DFT results

Compound	Space group	System	Method	Net magnetic moment [μB/atom]
Hf₂CrN₃	Immm	-	HSE12s	0.51
Co₈Au	I4/mmm	-	DFT-PBEsol	1.45
Fe₆CoNi₅Pt₂	Amm2	-	DFT-r2SCAN	1.72
Co₃Ga(100)	I4/mmm	film thickness 5.4 Å	DFT-PBEsol	1.06
TiVO₄(110)	C222₁	film thickness 9.2 Å	DFT-PBEsol	0.16
Fe6Pt2PdNi	P4mm	-	DFT-r2SCAN	2.00
Ni₃Fe(100)	P4/nmm	film thickness 4.9 Å	BLYP	1.21
Sc₂CrF₈	C2/m	-	r2SCAN+rVV10	0.36